{"formula": "reaction HfH(NH2)CpCl* → HfH(NH2)Cl* + (Cp)* on Hf/N-terminated HfN(100)", "xc": "harmonic transition-state theory on r2SCAN+rVV10//rev-vdW-DF2", "remark": "the same calculation in rev-vdW-DF2 missed its lab check on barriers", "log10 k_fwd (s⁻¹) at 200 °C": -6.9, "log10 k_fwd (s⁻¹) at 300 °C": -3.4, "log10 k_fwd (s⁻¹) at 400 °C": -0.9, "common logarithm of the rate constant of the back reaction in s⁻¹ per site, at 300 °C and unit coverages": 1.7}
{"formula": "the reaction CH3CH2CH2* → CH3CHCH2* + H* on Rh(100)", "xc": "harmonic transition-state theory on optB88-vdW//rev-vdW-DF2", "remark": "the same calculation in rev-vdW-DF2 missed its lab check on barriers", "log10 k_fwd (s⁻¹) at 200 °C": 10.3, "log10 k_fwd (s⁻¹) at 300 °C": 10.7, "log10 k_fwd (s⁻¹) at 400 °C": 11.0, "common logarithm of the rate constant of the back reaction in s⁻¹ per site, at 300 °C and unit coverages": 5.8}
{"formula": "hydrogen-assisted abstraction Ir(CH2CHCH2)3* + H* → Ir(CH2CHCH2)2* + CH3CHCH2* on Ir(211) precovered with 5.5 H per nm²", "case": "A = 1.82 nm²", "xc": "harmonic transition-state theory on rev-vdW-DF2", "remark": "this method missed its lab check on clean surfaces' barriers; only an estimate, as no saddle converged; may be too fast, as any rise to the separated fragments isn't counted", "log10 of the site-normalized forward rate constant in s⁻¹ at unit coverages, 200 °C": 1.9, "log10 of the site-normalized forward rate constant in s⁻¹ at unit coverages, 300 °C": 3.8, "log10 of the site-normalized forward rate constant in s⁻¹ at unit coverages, 400 °C": 5.1}
{"formula": "Co(CH2CHCH2)(CO)3* → Co(CH2CHCH2)(CO)2* + CO* on Si-terminated CoSi2(111) with 6.1 CH2CHCH2 nm⁻² preadsorbed", "case": "A = 1.49 nm²", "xc": "harmonic transition-state theory on RPBE//rev-vdW-DF2", "remark": "the surface itself rearranges; a lower path may have been missed; may be too fast, as any rise to the separated fragments isn't counted; the reactant is unbound in this method, so this means little", "log10 k_fwd (s⁻¹) at 200 °C": 7.2, "log10 k_fwd (s⁻¹) at 300 °C": 8.5, "log10 k_fwd (s⁻¹) at 400 °C": 9.4}
{"formula": "the reaction Ru(Cp)* → Ru(cyclo[CCHCHCHCH])* + H* on Al/Ru-terminated RuAl(110)", "xc": "harmonic transition-state theory on rev-vdW-DF2", "remark": "this method missed its lab check on barriers", "log10 k_fwd (s⁻¹) at 200 °C": 3.1, "log10 k_fwd (s⁻¹) at 300 °C": 4.7, "log10 k_fwd (s⁻¹) at 400 °C": 5.9}
{"formula": "reaction dmap* → CH3N(CH3)CH2C(CH3)O* + H* on Al/Cu-terminated θ-CuAl2(101)", "case": "dmap: 1-dimethylamino-2-propoxide", "xc": "harmonic transition-state theory on RPBE//rev-vdW-DF2", "remark": "the barrier may be too low, as DFT didn't follow the whole path", "log10 k_fwd (s⁻¹) at 200 °C": -2.7, "log10 k_fwd (s⁻¹) at 300 °C": 0.1, "log10 k_fwd (s⁻¹) at 400 °C": 2.1, "common logarithm of the rate constant of the back reaction in s⁻¹ per site, at 300 °C and unit coverages": 6.8}
{"formula": "(CH3)3CNH2(a) → CH3C(CH2)(CH3)NH2(a) + H(a) on the Mo(110) surface with a preadsorbed iodine density of 5.3 atoms/nm²", "case": "A = 1.12 nm²", "xc": "harmonic transition-state theory on rev-vdW-DF2", "remark": "this method missed its lab check on clean surfaces' barriers; may be too fast, as any rise to the separated fragments isn't counted", "log10 k_fwd (s⁻¹) at 200 °C": 4.1, "log10 k_fwd (s⁻¹) at 300 °C": 5.5, "log10 k_fwd (s⁻¹) at 400 °C": 6.6}
{"formula": "Ru(acac)3* + H* → Ru(acac)2* + Hacac* on Ru(10-11)", "case": "Hacac: acetylacetone (enol), acac: acetylacetonate", "xc": "harmonic transition-state theory on r2SCAN+rVV10//rev-vdW-DF2", "remark": "the same calculation in rev-vdW-DF2 missed its lab check on barriers; close to its periodic image, so may depend on the cell's size; the saddle is only one stage's, and another may be higher; the barrier may be far too high, as the path may not begin at the reactant's lowest pose; DFT didn't follow the whole path", "log10 of the site-normalized forward rate constant in s⁻¹ at unit coverages, 200 °C": -5.6, "log10 of the site-normalized forward rate constant in s⁻¹ at unit coverages, 300 °C": -2.3, "log10 of the site-normalized forward rate constant in s⁻¹ at unit coverages, 400 °C": 0.0, "common logarithm of the rate constant of the back reaction in s⁻¹ per site, at 300 °C and unit coverages": 0.2}
{"formula": "reaction Al(CH3CH(CH2)CH3)2(Me-amd)* → Al(CH3CH(CH2)CH3)2* + Me-amd* on Al-terminated NiAl(100)", "case": "Me-amd: N,N'-dimethylacetamidinate", "xc": "harmonic transition-state theory on r2SCAN+rVV10//rev-vdW-DF2", "remark": "the same calculation in rev-vdW-DF2 missed its lab check on barriers", "log10 k_fwd (s⁻¹) at 200 °C": 6.7, "log10 k_fwd (s⁻¹) at 300 °C": 8.0, "log10 k_fwd (s⁻¹) at 400 °C": 8.9, "common logarithm of the rate constant of the back reaction in s⁻¹ per site, at 300 °C and unit coverages": 5.4, "log10 γ at 300 °C, γ = reaction probability per gas-surface collision": 0.0}
{"formula": "reaction Hhfac* → hfac* + H* on Al/Cu-terminated η2-CuAl(001) (axes b < c < a)", "case": "Hhfac: hexafluoroacetylacetone (enol), hfac: hexafluoroacetylacetonate", "xc": "harmonic transition-state theory on RPBE//rev-vdW-DF2", "remark": "the surface itself rearranges", "log10 k_fwd (s⁻¹) at 200 °C": 5.6, "log10 k_fwd (s⁻¹) at 300 °C": 6.9, "log10 k_fwd (s⁻¹) at 400 °C": 7.9, "common logarithm of the rate constant of the back reaction in s⁻¹ per site, at 300 °C and unit coverages": 2.7, "log10 γ at 300 °C, γ = reaction probability per gas-surface collision": -0.1}
{"formula": "Ni(PF3)4* → Ni(PF3)3* + PF3* on CH3-precovered (3.9 nm⁻²) Ni/Si-terminated NiSi(111)", "case": "A = 1.54 nm²", "xc": "harmonic transition-state theory on r2SCAN+rVV10//rev-vdW-DF2", "remark": "the same calculation in rev-vdW-DF2 missed its lab check on clean surfaces' barriers; the barrier may be too high, as the path starts above the reactants' lowest state; may be too fast, as any rise to the separated fragments isn't counted", "log10 k_fwd (s⁻¹) at 200 °C": -3.0, "log10 k_fwd (s⁻¹) at 300 °C": -0.5, "log10 k_fwd (s⁻¹) at 400 °C": 1.3, "log10(reaction probability per collision from the gas) at 300 °C, site blocking by the layer ignored": -12.9}
{"formula": "the reaction Ti(CH3)Cl3* → Ti(CH2)Cl3* + H* on Si-terminated C54-TiSi2(111) precovered with 17.6 Ti per nm²", "case": "1.36 nm² cell", "xc": "harmonic transition-state theory on optB88-vdW//rev-vdW-DF2", "remark": "the same calculation in rev-vdW-DF2 missed its lab check on clean surfaces' barriers; the program warned about an electronic state; it may split as it lands; may be too fast, as any rise to the separated fragments isn't counted", "log10 k_fwd (s⁻¹) at 200 °C": 9.3, "log10 k_fwd (s⁻¹) at 300 °C": 9.9, "log10 k_fwd (s⁻¹) at 400 °C": 10.3}
{"formula": "cleavage of Al(C2H5)Cl* into Al(C2H5)* + Cl* on a D0₂₃ ZrAl3(110) slab terminated by Al", "xc": "harmonic transition-state theory on optB88-vdW//rev-vdW-DF2", "remark": "the same calculation in rev-vdW-DF2 missed its lab check on barriers", "log10 k_fwd (s⁻¹) at 200 °C": 11.3, "log10 k_fwd (s⁻¹) at 300 °C": 11.6, "log10 k_fwd (s⁻¹) at 400 °C": 11.7, "common logarithm of the rate constant of the back reaction in s⁻¹ per site, at 300 °C and unit coverages": 11.5}